DFT-PBEsol run on Sc5CO5 (space group C2/m), neutral O vacancy (site 1 of 3), 33-atom cell, from the pure elements finished: formation energy = 6.86 eV
PET-OMat-S (machine-learned potential) run on Hf2ZrN (space group Pnna), neutral N vacancy, 32-atom cell, from the pure elements finished: formation energy = 3.89 eV